Ti₂Ca₂SrO₇(100) surface in I4/mmm, no. 139; r2SCAN; γ_surf: 1.12 J m⁻²